We ran r2SCAN on HSE06 geometries on the vacancy-carbon pair (VN–CSi) in β-Si3N4 (charge 0, spin 1/2, on the N site with 3 Si at a mean 1.73 Å, about Cs symmetry, nucleus: N with 1 C at 1.45 Å and 2 Si at 1.76 Å, 1.45 Å from the atom with the most spin) (remark: in a test radical the isotropic part was over 25% off the all-electron value) and found that its ¹⁴N isotropic hyperfine coupling constant is 23.8 MHz and its ¹⁴N dipolar HFCC A_dip (A∥ = A_iso + 2A_dip) is 4.26 MHz.
When interstitial titanium (Ti_i) in wurtzite GaN (P63mc, hexagonal) (charge +2, spin 1, about C3v symmetry, nucleus: N with 4 Ga at 1.98 to 2.02 Å and 1 Ti at 2.34 Å, 2.34 Å from the atom with the most spin, mean of 3 alike) is calculated with PBEsol on HSE06 geometries, the ¹⁴N isotropic hyperfine coupling constant is 4.17 MHz, the ¹⁴N dipolar HFCC A_dip (A∥ = A_iso + 2A_dip) is 0.93 MHz, the ¹⁴N NQCC is 0.53 MHz and the net spin within the atom's Voronoi cell is 0.050 electrons.
When an oxygen-on-nitrogen antisite defect (ON) in Si2N2O (Cmc21, orthorhombic) (charge -2, spin 1/2, about C1 symmetry, nucleus: N with 3 Si at 1.71 to 1.82 Å, 1.82 Å from the atom with the most spin) is calculated with r2SCAN on HSE06 geometries (remark: this charge is never the stable one; in a test radical the isotropic part was over 25% off the all-electron value), the ¹⁴N isotropic hyperfine coupling constant is 37.3 MHz and the ¹⁴N dipolar HFCC A_dip (A∥ = A_iso + 2A_dip) is 1.91 MHz.
We ran HSE06 hybrid DFT on an aluminum vacancy defect (VAl) in wurtzite AlN (charge -1, spin 1, about Cs symmetry, nucleus: N with 4 Al at 1.89 to 1.93 Å, 2.88 Å from the atom with the most spin, mean of 3 alike) and found that its ¹⁴N isotropic hyperfine coupling constant is 1.95 MHz, its ¹⁴N dipolar HFCC A_dip (A∥ = A_iso + 2A_dip) is 1.04 MHz, its ¹⁴N NQCC is 0.12 MHz, its EFG asymmetry (V_xx − V_yy)/V_zz is 0.67, its net spin within the atom's Voronoi cell is 0.035 electrons and its s-orbital spin population in the atom's PAW sphere is 0.002 electrons.